GdHg, thin film exposing the (110) face, thickness ~13 Å, La replacing the outermost Gd atoms by HSE06 hybrid DFT -> work function 3.03 eV
AgCu2SbS4 in I-42m, neutral V_Ag, calculated in a cell of 32 atoms by HSE06 hybrid DFT -> calculated gap between filled and empty levels 0.000 eV
Zr5SnGe2 in Fmmm, Sb_Ge, sublattice concentration 1/8 by DFT-LDA (remark: doubtful: it includes the strain energy of another functional's geometry) -> substitution energy 0.39 eV
Lu2Cu2In in P4/mbm, (1 0 0) face, film thickness 10.9 Å by r2SCAN meta-GGA -> density of states within about 0.2 eV of the Fermi level 0.719 states/eV per atom
half-Heusler VRuSb in F-43m, Mn substituting for Ru, 1 in 8 by SCAN+rVV10 (remark: doubtful) -> calculated gap between filled and empty levels 0.000 eV
Rh2NiAl in Fm-3m by r2SCAN meta-GGA -> magnetic moment 0.52 μB per atom
Hf3Nb3TiC7 in Cm by r2SCAN meta-GGA -> lattice constant a 5.551 Å, lattice constant b 3.205 Å, lattice constant c 18.36 Å
ordered LaPd2As1.5P0.5 in P-4m2, neutral As_Pd (site 2 of 3), calculated in a cell of 40 atoms by r²SCAN+D3(BJ)-ATM -> density of states within about 0.4 eV of the Fermi level 0.340 states/eV per atom
HfSe2I2 in P-1 by HSE06+D3 -> volume 32.7 Å³ per atom
Ca2LaRuO6 in R-3, Co substituting for Ru, 1 in 4 by HSE06 hybrid DFT -> calculated gap between filled and empty levels 1.355 eV, largest spin moment on one atom 2.213 μB
Ba2Ag6In in P-3m1 by DFT (PBEsol) -> lowest optical phonon at the zone centre (negative if imaginary) 55.51 cm⁻¹
CaWO4 in I41/a, Mn substituting for Ca, 25% Mn by DFT (PBEsol) -> net spin moment of the cell 5 μB, largest spin moment on one atom 4.440 μB
BaCu2In in R-3m, (11-20) face, film thickness 4.5 Å by HSE06 hybrid DFT -> density of states within about 0.2 eV of the Fermi level 0.775 states/eV per atom
PdZn8 in I4/mmm by r2SCAN meta-GGA -> lattice constant a 8.160 Å, lattice constant c 3.755 Å, density 8.361 g/cm³, mean distance to the nearest neighbour 2.676 Å, shortest distance between two atoms 2.673 Å
Ba2TiSnO6 in Amm2, neutral Cu_i, calculated in a cell of 30 atoms by HSE06 hybrid DFT (remark: doubtful) -> calculated widest gap near the Fermi level 2.018 eV, net spin moment of the cell 0.250 μB, largest spin moment on one atom 0.222 μB
BaSrPBr in R3m, neutral V_Sr, calculated in a cell of 28 atoms by HSE06 hybrid DFT -> calculated widest gap near the Fermi level 1.089 eV, calculated gap between filled and empty levels 0.747 eV, net spin moment of the cell 2 μB, largest spin moment on one atom 0.239 μB